Task: estimate the r2SCAN + SOC result for RaAl<sub>2</sub>O(BO<sub>3</sub>)<sub>2</sub> (#155).
Answer: spin-orbit-induced spin splitting in the valence band 1 meV, linear spin-splitting coefficient for holes 0.05 eV Å and conduction band spin-splitting energy 0.00 meV

Task: estimate the r2SCAN + SOC result for Ge<sub>2</sub>P<sub>2</sub>Se<sub>6</sub> (#7).
Answer: spin-orbit-induced spin splitting in the valence band 46 meV, linear spin-splitting coefficient for holes 0.21 eV Å and conduction band spin-splitting energy 25 meV

Q: What does r2SCAN + SOC give for YZr<sub>3</sub>F<sub>15</sub> (#2)?
A: The spin-orbit-induced spin splitting in the valence band is 0.00 meV, the linear spin-splitting coefficient for holes is 0.00 eV Å, the conduction band spin-splitting energy is 0.00 meV and the coefficient α of the linear-in-k spin splitting in the conduction band is 0.00 eV Å.

Q: What does r2SCAN + SOC give for Y<sub>4</sub>N<sub>2</sub>SeS<sub>2</sub> (#12)?
A: The spin-orbit-induced spin splitting in the valence band is 0.00 meV, the linear spin-splitting coefficient for holes is 0.00 eV Å, the conduction band spin-splitting energy is 0.00 meV and the coefficient α of the linear-in-k spin splitting in the conduction band is 0.00 eV Å.

Task: estimate the r2SCAN + SOC result for CsAgPdF<sub>6</sub> (#149).
Answer: spin-orbit-induced spin splitting in the valence band 3 meV and conduction band spin-splitting energy 13 meV

Q: What does r2SCAN + SOC give for C<sub>14</sub>H<sub>14</sub>BrNO<sub>4</sub> (#4)?
A: The spin-orbit-induced spin splitting in the valence band is 1 meV and the conduction band spin-splitting energy is 0.00 meV.

Task: estimate the r2SCAN + SOC result for Sb<sub>2</sub>OS<sub>2</sub> (#12).
Answer: spin-orbit-induced spin splitting in the valence band 0.00 meV, linear spin-splitting coefficient for holes 0.00 eV Å, conduction band spin-splitting energy 0.00 meV and coefficient α of the linear-in-k spin splitting in the conduction band 0.00 eV Å

Task: estimate the r2SCAN + SOC result for C<sub>4</sub>H<sub>10</sub>N<sub>16</sub>O<sub>8</sub> (#2).
Answer: spin-orbit-induced spin splitting in the valence band 0.00 meV, linear spin-splitting coefficient for holes 0.00 eV Å, conduction band spin-splitting energy 0.00 meV and coefficient α of the linear-in-k spin splitting in the conduction band 0.00 eV Å

Task: estimate the r2SCAN + SOC result for C<sub>15</sub>H<sub>19</sub>ClN<sub>2</sub>OS (#2).
Answer: spin-orbit-induced spin splitting in the valence band 0.00 meV, linear spin-splitting coefficient for holes 0.00 eV Å, conduction band spin-splitting energy 0.00 meV and coefficient α of the linear-in-k spin splitting in the conduction band 0.00 eV Å

Q: What does r2SCAN + SOC give for Ba<sub>3</sub>MgSb<sub>2</sub>O<sub>9</sub> (#164)?
A: The spin-orbit-induced spin splitting in the valence band is 0.00 meV, the linear spin-splitting coefficient for holes is 0.00 eV Å, the conduction band spin-splitting energy is 0.00 meV and the coefficient α of the linear-in-k spin splitting in the conduction band is 0.00 eV Å.

Task: estimate the r2SCAN + SOC result for SrCd<sub>2</sub>Br<sub>6</sub>·8H<sub>2</sub>O (#18).
Answer: spin-orbit-induced spin splitting in the valence band 0.00 meV, linear spin-splitting coefficient for holes 0.05 eV Å and conduction band spin-splitting energy 0.00 meV

Q: What does r2SCAN + SOC give for CsSrBiBr<sub>6</sub> (#149)?
A: The spin-orbit-induced spin splitting in the valence band is 52 meV and the conduction band spin-splitting energy is 260 meV.

Task: estimate the r2SCAN + SOC result for BaCaBiBr (#166).
Answer: spin-orbit-induced spin splitting in the valence band 0.00 meV, linear spin-splitting coefficient for holes 0.00 eV Å, conduction band spin-splitting energy 0.00 meV and coefficient α of the linear-in-k spin splitting in the conduction band 0.00 eV Å

Task: estimate the r2SCAN + SOC result for K<sub>2</sub>S<sub>3</sub>O<sub>6</sub> (#62).
Answer: spin-orbit-induced spin splitting in the valence band 0.00 meV, linear spin-splitting coefficient for holes 0.00 eV Å, conduction band spin-splitting energy 0.00 meV and coefficient α of the linear-in-k spin splitting in the conduction band 0.00 eV Å

Task: estimate the r2SCAN + SOC result for Rb<sub>3</sub>CeY<sub>3</sub>Se<sub>8</sub> (#166).
Answer: spin-orbit-induced spin splitting in the valence band 0.00 meV, linear spin-splitting coefficient for holes 0.00 eV Å, conduction band spin-splitting energy 0.00 meV and coefficient α of the linear-in-k spin splitting in the conduction band 0.00 eV Å

Task: estimate the r2SCAN + SOC result for Cs<sub>2</sub>RbSr<sub>2</sub>Cl<sub>7</sub> (#139).
Answer: spin-orbit-induced spin splitting in the valence band 0.00 meV, linear spin-splitting coefficient for holes 0.00 eV Å, conduction band spin-splitting energy 0.00 meV and coefficient α of the linear-in-k spin splitting in the conduction band 0.00 eV Å

Task: estimate the r2SCAN + SOC result for KLiHg2Cl6 (R-3).
Answer: spin-orbit-induced spin splitting in the valence band 0.00 meV, linear spin-splitting coefficient for holes 0.00 eV Å, conduction band spin-splitting energy 0.00 meV and coefficient α of the linear-in-k spin splitting in the conduction band 0.00 eV Å

Task: estimate the r2SCAN + SOC result for BiSAt (P21/m).
Answer: spin-orbit-induced spin splitting in the valence band 0.00 meV, linear spin-splitting coefficient for holes 0.00 eV Å, conduction band spin-splitting energy 0.00 meV and coefficient α of the linear-in-k spin splitting in the conduction band 0.00 eV Å

Q: What does r2SCAN + SOC give for CsRb2Cl3 (P-3m1)?
A: The spin-orbit-induced spin splitting in the valence band is 0.00 meV, the linear spin-splitting coefficient for holes is 0.00 eV Å, the conduction band spin-splitting energy is 0.00 meV and the coefficient α of the linear-in-k spin splitting in the conduction band is 0.00 eV Å.

Task: estimate the r2SCAN + SOC result for Rb3Sc3TiSe8 (R-3m).
Answer: spin-orbit-induced spin splitting in the valence band 0.00 meV, linear spin-splitting coefficient for holes 0.00 eV Å, conduction band spin-splitting energy 0.00 meV and coefficient α of the linear-in-k spin splitting in the conduction band 0.00 eV Å

Q: What does r2SCAN + SOC give for Ag<sub>2</sub>InF<sub>5</sub> (#62)?
A: The spin-orbit-induced spin splitting in the valence band is 0.00 meV, the linear spin-splitting coefficient for holes is 0.00 eV Å, the conduction band spin-splitting energy is 0.00 meV and the coefficient α of the linear-in-k spin splitting in the conduction band is 0.00 eV Å.

Task: estimate the r2SCAN + SOC result for Rb<sub>3</sub>LiSi<sub>4</sub> (#62).
Answer: spin-orbit-induced spin splitting in the valence band 0.00 meV, linear spin-splitting coefficient for holes 0.00 eV Å, conduction band spin-splitting energy 0.00 meV and coefficient α of the linear-in-k spin splitting in the conduction band 0.00 eV Å

Q: What does r2SCAN + SOC give for NSe2 (P1)?
A: The spin-orbit-induced spin splitting in the valence band is 22 meV, the linear spin-splitting coefficient for holes is 0.44 eV Å, the conduction band spin-splitting energy is 95 meV and the coefficient α of the linear-in-k spin splitting in the conduction band is 0.47 eV Å.

Q: What does r2SCAN + SOC give for C<sub>9</sub>H<sub>8</sub>N<sub>3</sub>O<sub>5</sub>SV (#11)?
A: The spin-orbit-induced spin splitting in the valence band is 0.00 meV, the linear spin-splitting coefficient for holes is 0.00 eV Å, the conduction band spin-splitting energy is 0.00 meV and the coefficient α of the linear-in-k spin splitting in the conduction band is 0.00 eV Å.

Q: What does r2SCAN + SOC give for K2PdBr4 (P4/mmm)?
A: The spin-orbit-induced spin splitting in the valence band is 0.00 meV, the linear spin-splitting coefficient for holes is 0.00 eV Å, the conduction band spin-splitting energy is 0.00 meV and the coefficient α of the linear-in-k spin splitting in the conduction band is 0.00 eV Å.

Q: What does r2SCAN + SOC give for Cs5H3I2 (C2/m)?
A: The spin-orbit-induced spin splitting in the valence band is 0.00 meV, the linear spin-splitting coefficient for holes is 0.00 eV Å, the conduction band spin-splitting energy is 0.00 meV and the coefficient α of the linear-in-k spin splitting in the conduction band is 0.00 eV Å.

Q: What does r2SCAN + SOC give for CaAl2Si6O16·5H2O (P21)?
A: The spin-orbit-induced spin splitting in the valence band is 0.00 meV and the conduction band spin-splitting energy is 0.00 meV.

Q: What does r2SCAN + SOC give for NH<sub>4</sub>Al(CO<sub>3</sub>)(OH)<sub>2</sub> (#62)?
A: The spin-orbit-induced spin splitting in the valence band is 0.00 meV, the linear spin-splitting coefficient for holes is 0.00 eV Å, the conduction band spin-splitting energy is 0.00 meV and the coefficient α of the linear-in-k spin splitting in the conduction band is 0.00 eV Å.

Q: What does r2SCAN + SOC give for La4Cu6MgS10 (P-1)?
A: The spin-orbit-induced spin splitting in the valence band is 0.00 meV, the linear spin-splitting coefficient for holes is 0.00 eV Å, the conduction band spin-splitting energy is 0.00 meV and the coefficient α of the linear-in-k spin splitting in the conduction band is 0.00 eV Å.

Task: estimate the r2SCAN + SOC result for Mg(OH)F (#62).
Answer: spin-orbit-induced spin splitting in the valence band 0.00 meV, linear spin-splitting coefficient for holes 0.00 eV Å, conduction band spin-splitting energy 0.00 meV and coefficient α of the linear-in-k spin splitting in the conduction band 0.00 eV Å

Task: estimate the r2SCAN + SOC result for LiBaScF<sub>6</sub> (#163).
Answer: spin-orbit-induced spin splitting in the valence band 0.00 meV, linear spin-splitting coefficient for holes 0.00 eV Å, conduction band spin-splitting energy 0.00 meV and coefficient α of the linear-in-k spin splitting in the conduction band 0.00 eV Å

Task: estimate the r2SCAN + SOC result for lithium sodalite (Li<sub>4</sub>Al<sub>3</sub>Si<sub>3</sub>O<sub>12</sub>Cl).
Answer: spin-orbit-induced spin splitting in the valence band 0.00 meV and conduction band spin-splitting energy 0.00 meV